First-principles data

- Ag$_{12}$GaZn$_{3}$ (P4/mmm): r2SCAN CIELAB lightness L* 93, CIELAB red-green coordinate a* 0.00, CIELAB yellow-blue coordinate b* 4, chroma C* 4
- Al$_{2}$Fe$_{3}$Mn (Cmmm): r2SCAN CIELAB lightness L* 80, CIELAB red-green coordinate a* 0.00, CIELAB yellow-blue coordinate b* 6, chroma C* 6
- Ga$_{3}$Pt$_{2}$Sc$_{2}$Si (Cm): r2SCAN CIELAB lightness L* 78, CIELAB red-green coordinate a* 0.00, CIELAB yellow-blue coordinate b* 3, chroma C* 3
- ordered Sr$_{0.5}$Ca$_{0.5}$Pd$_{5}$ (Pmmm): r2SCAN CIELAB lightness L* 83, CIELAB red-green coordinate a* 1, CIELAB yellow-blue coordinate b* 4, chroma C* 4
- Au$_{2}$Sn$_{2}$Zn (P2$_{1}$/m): r2SCAN CIELAB lightness L* 90, CIELAB red-green coordinate a* 2, CIELAB yellow-blue coordinate b* 2, chroma C* 3
- Ni$_{2}$TeY$_{2}$ (P$\bar{6}$m2): r2SCAN CIELAB lightness L* 69, CIELAB red-green coordinate a* 0.00, CIELAB yellow-blue coordinate b* -2, chroma C* 2
- Al$_{4}$Sc$_{3}$ (Immm): r2SCAN CIELAB lightness L* 78, CIELAB red-green coordinate a* -2, CIELAB yellow-blue coordinate b* 7, chroma C* 7
- NiPZn (F$\bar{4}$3m): r2SCAN CIELAB lightness L* 65, CIELAB red-green coordinate a* -4, CIELAB yellow-blue coordinate b* -4, chroma C* 5
- Au$_{2}$CaY (P4/mmm): r2SCAN CIELAB lightness L* 73, CIELAB red-green coordinate a* 14, CIELAB yellow-blue coordinate b* 18, chroma C* 23
- GaRh$_{4}$Zn$_{2}$Zr (P4/mmm): r2SCAN CIELAB lightness L* 77, CIELAB red-green coordinate a* -3, CIELAB yellow-blue coordinate b* 0.00, chroma C* 3
- Mo$_{2}$NbW (P4/mmm): r2SCAN CIELAB lightness L* 79, CIELAB red-green coordinate a* 3, CIELAB yellow-blue coordinate b* -2, chroma C* 4
- NdCo4B (P6/mmm): r2SCAN CIELAB lightness L* 80, CIELAB red-green coordinate a* 0.00, CIELAB yellow-blue coordinate b* 3, chroma C* 3
- SrAu6Sn2 (P4/mmm): r2SCAN CIELAB lightness L* 84, CIELAB red-green coordinate a* -5, CIELAB yellow-blue coordinate b* -1, chroma C* 5
- Mg2TiPd9 (P4/mmm): r2SCAN CIELAB lightness L* 85, CIELAB red-green coordinate a* 0.00, CIELAB yellow-blue coordinate b* 7, chroma C* 7
- AlPtSe$_{4}$ (P2/m): r²SCAN+rVV10 CIELAB lightness L* 70, CIELAB red-green coordinate a* -1, CIELAB yellow-blue coordinate b* 0.00, chroma C* 1
- NbV3Mn4 (Pmmm): r2SCAN CIELAB lightness L* 75, CIELAB red-green coordinate a* 2, CIELAB yellow-blue coordinate b* -2, chroma C* 3